First-principles data

Task: estimate the r2SCAN+rVV10 result for BaBi2HfO6 [R3] (applied [0001]–[1-100] shear of +0.75%).
Answer: theoretical energy band gap 3.3 eV

Task: estimate the WC result for Al4B3Sb7 [Imm2].
Answer: theoretical energy band gap 0.3 eV